When the reaction Si-CH3 + HCl → Si-Cl + CH4 of one molecule with one Si-CH3 bond in Si27C18O45H54 supercell representing low-k OSG (SiCOH) with 2 terminal methyls per 3 Si (lowest value found among bonds of this type) is calculated with rev-vdW-DF2 on r2SCAN+rVV10 geometries (remark: barely checked against measurements; the glass is a bond-switching model; probably about 0.2 eV too low, to judge by coupled cluster on molecules), the energy of the activated complex relative to the free gas and the bare glass is 1.28 eV.
When tetragonal (P42/nmc) ZrO2 with Ti on 6.25% of the cation sites (clamped to the polar phase's (111) plane at -3% biaxial strain, in its own lowest orientation, one quasi-random Zr30Ti2O64 cell) is calculated with DFT (LDA) (remark: not checked against measurements), the direction-averaged optical permittivity is 5.58.
When the dissociation step *SiCl(CH3)2 → *SiClCH3 + *CH3 on the (111) facet of Ir is calculated with optB88-vdW//rev-vdW-DF2 (remark: not checked against measurements), the surface reaction energy ΔE, each adsorbate in its own cell is -0.23 eV.
We ran PBE0-D3(BJ) on gaseous Ti(NMe2)3(OMe) and found that its μ is 0.46 D, its E_HOMO is -5.87 eV, its calculated energy difference between the LUMO and the HOMO is 5.51 eV, its ZPE correction to the electronic energy is 750.6 kJ mol⁻¹, its entropy at 298 K and standard pressure is 602 J/(mol K) and its harmonic IR peak position of the most intense band is 2968 1/cm.